We ran r2SCAN meta-GGA on MnVYSi<sub>2</sub> in I-4m2 and found that its average interband dielectric loss factor ε″ over the 800–2500 nm band is 23. When RhNb<sub>14</sub>Ta in P4/mmm is calculated with r2SCAN meta-GGA, the resistivity × MFP, worst axis is 6.66 ×10⁻¹⁶ Ω m².